{"formula": "Al₇BN₈", "sg": "Cm, No. 8", "case": "Ir_B center, ordered alloy", "xc": "DFT-r2SCAN", "remark": "this charge state isn't settled", "Ir–N nearest-neighbour bond length for charge -1 [Å]": 2.15, "Ir displacement from the ideal lattice site, charge state -1 [Å]": 0.08, "Ir–N nearest-neighbour bond length for charge -2 [Å]": 2.14, "Ir displacement from the ideal lattice site, charge state -2 [Å]": 0.39}